Computed values

At the HSE06 on r2SCAN geometries level, an O atom (bonded to 1 In, 1 Ga and 2 Zn; 3.69 Å from the defect) at interstitial H (charge -1; as H on metal; nearest metals In at 1.8 Å, Ga at 2.2 Å, Ga at 2.7 Å, Zn at 3.1 Å and In at 3.1 Å) in amorphous In-Ga-Zn oxide (In:Ga:Zn = 1:2:1) (remark: such values missed their lab check; a learned potential made the glass; usually not the lowest form at this charge) shows a ¹⁷O C_Q of -1.97 MHz.

At the LAK on r2SCAN geometries level, an O atom (bonded to 2 In and 2 Zn; 3.47 Å from the defect) at an O vacancy holding two H (charge +2; as one H on metal and a hydroxyl; the missing O was bonded to 1 In, 1 Ga and 1 Zn; nearest metals Zn at 1.7 Å, Ga at 2.0 Å, In at 2.8 Å, Zn at 3.3 Å and Zn at 3.3 Å) in In-Ga-Zn oxide (amorphous, 5:1:6 metal atomic ratio) (remark: such values missed their lab check; a learned potential made the glass) shows a ¹⁷O C_Q of 2.38 MHz.

At the HSE06 on r2SCAN geometries level, an O atom (bonded to 3 In and 2 Zn; 3.59 Å from the defect) at interstitial H (charge -1; as H on metal; nearest metals Zn at 1.6 Å, In at 2.3 Å, In at 2.5 Å, Zn at 2.8 Å and In at 3.1 Å) in In-Zn-O in the amorphous phase (In:Zn at. ratio 1:2) (remark: such values missed their lab check; a learned potential made the glass; the structure isn't a minimum in HSE06; usually not the lowest form at this charge; includes a lasting rearrangement of the glass) shows a ¹⁷O C_Q of -1.86 MHz.

According to r²SCAN, an O atom (bonded to 1 Ga and 3 Zn; 2.60 Å from the defect) at interstitial H (charge -1; as H on metal; nearest metals Ga at 1.6 Å, Zn at 1.9 Å, Zn at 2.3 Å, In at 3.0 Å and Zn at 3.2 Å) in In-Ga-Zn oxide (amorphous, 1:1:2 metal atomic ratio) (remark: such values missed their lab check; a learned potential made the glass; usually not the lowest form at this charge; includes a lasting rearrangement of the glass) has a ¹⁷O C_Q of -1.45 MHz and a quadrupolar asymmetry parameter ηQ of 0.75.

At the r²SCAN level, an O atom (bonded to 1 In, 1 Ga and 1 Zn; 3.94 Å from the defect) at interstitial H (charge -1; as a hydroxyl; nearest metals Zn at 2.3 Å, Ga at 2.3 Å, In at 2.5 Å, Ga at 2.8 Å and In at 2.8 Å) in InGaZnO4 (amorphous, quench rate = 3 K/ps) (remark: such values missed their lab check; a learned potential made the glass; it may ionize in a larger cell; metals trap two of the electrons, and in HSE06 such forms are almost never as stable as charge +1) shows a ¹⁷O C_Q of -4.18 MHz and a quadrupolar asymmetry parameter ηQ of 0.70.

According to LAK on r2SCAN geometries, an O atom (bonded to 2 In and 1 Ga; to 3 In and 1 Ga without the defect; 3.63 Å from the defect) at an O vacancy holding one H (charge +1; as H on metal; the missing O was bonded to 2 In and 1 Ga; nearest metals Ga at 1.9 Å, In at 2.2 Å, In at 2.4 Å, Ga at 3.0 Å and Ga at 3.4 Å) in In-Ga-O in the amorphous phase (In:Ga at. ratio 1:2) (remark: such values missed their lab check; a learned potential made the glass) has a ¹⁷O C_Q of 4.77 MHz.

At the r²SCAN level, an O atom (bonded to 3 In and 1 Ga; 2.62 Å from the defect) at interstitial H (charge -1; as H on metal; nearest metals In at 1.9 Å, In at 2.0 Å, Zn at 3.1 Å, Zn at 3.2 Å and In at 3.3 Å) in amorphous In-Ga-Zn oxide (In:Ga:Zn = 2:1:2) (remark: such values missed their lab check; a learned potential made the glass; the structure isn't a minimum in HSE06; usually not the lowest form at this charge) shows a ¹⁷O C_Q of 1.62 MHz and a quadrupolar asymmetry parameter ηQ of 0.61.

According to r²SCAN, an O atom (bonded to 2 In and 1 Ga; 3.63 Å from the defect) at an O vacancy (charge 0; the missing O was bonded to 2 In and 2 Zn; nearest metals In at 1.7 Å, In at 2.2 Å, Zn at 2.2 Å, Zn at 2.6 Å and In at 3.4 Å) in In-Ga-Zn oxide (amorphous, 4:2:3 metal atomic ratio) (remark: such values missed their lab check; a learned potential made the glass) has a ¹⁷O C_Q of -3.68 MHz and a quadrupolar asymmetry parameter ηQ of 0.61.